Calculated properties

## Zr2Rh (space group I4/mcm)
r2SCAN results
E_form: -0.58 eV/atom

## CrSbTe (space group Pmn21)
r2SCAN+rVV10 results
E_form: -0.25 eV/atom

## RbInS2 (space group I4/mcm)
r2SCAN results
E_form: -1.14 eV/atom

## Na3Ag4Te4 (space group P4mm)
r2SCAN+rVV10 results
E_form: -0.50 eV/atom

## RbPd2Sb2 (space group I4/mmm)
r2SCAN results
E_form: -0.48 eV/atom

## WRh3 (space group P63/mmc)
PBE results
E_form: -0.28 eV/atom

## CsTl4Cl5 (space group Cmmm)
PBE results
E_form: -1.20 eV/atom

## Fe2H (space group Pnnm)
PBE results
E_form: 0.08 eV/atom

## LaMn12B6 (space group C2/m)
r2SCAN results
E_form: -0.22 eV/atom

## Li3Lu5O9 (space group Pc)
HSE06 results
E_form: -3.18 eV/atom

## Er3Re2Si3 (space group P63/mcm)
r2SCAN results
E_form: -0.51 eV/atom

## KNiAsO4 (space group R-3)
PBE results
E_form: -1.30 eV/atom

## MnRuBr5 (space group Cm)
r2SCAN results
E_form: -0.71 eV/atom

## TlSO2Cl (space group P21)
HSE06 results
E_form: -1.01 eV/atom

## KNaSe (space group P-62m)
r2SCAN+rVV10 results
E_form: -1.28 eV/atom

## FeMoN2 (space group Cm)
r2SCAN results
E_form: -0.38 eV/atom

## Rb4Th3O8 (space group R-3m)
PBE results
E_form: -2.64 eV/atom

## Eu3Ga8 (space group Immm)
PBE results
E_form: -0.52 eV/atom

## CuAuF5 (space group C2/c)
PBE results
E_form: -1.25 eV/atom

## NpAu2Ge2 (space group C2/m)
r2SCAN results
E_form: -0.43 eV/atom

## LiGd2FeO6 (space group P21/c)
PBE results
E_form: -2.49 eV/atom

## rhombohedral Pb3(PO4)2
r2SCAN+rVV10 results
E_form: -2.10 eV/atom
experiment: Pb3(PO4)2 (C2/c): formation enthalpy = -2594 kJ/mol, or -2.068 eV/atom (298.15 K)

## LuTiTaO6 (space group Pna21)
r2SCAN results
E_form: -3.46 eV/atom

## SrCaCu4O4 (space group I-4m2), spin-unpolarized
r2SCAN results
E_form: -1.52 eV/atom

## AgBiSn2Se4 (space group Cmmm)
r2SCAN+rVV10 results
E_form: -0.37 eV/atom

## Na9GaS6 (space group I-4)
r2SCAN results
E_form: -1.21 eV/atom

## Zn2FeO3 (space group Cmc21)
HSE06 results
E_form: -1.51 eV/atom

## Th3O4S2 (space group I4/mmm)
r2SCAN+rVV10 results
E_form: -3.69 eV/atom

## Ba12Cr10O25(BO3)2 (space group P-6)
r2SCAN+U results
E_form: -2.73 eV/atom

## CaVF5 (space group C2/c)
PBE results
E_form: -3.32 eV/atom

## rock-salt NdSb
r2SCAN results
E_form: -1.45 eV/atom
experiment: formation enthalpy = -58.8 kcal/mol, or -1.27 eV/atom (NaCl type)

## NiSc4BN4 (space group P4/nmm)
r2SCAN results
E_form: -1.79 eV/atom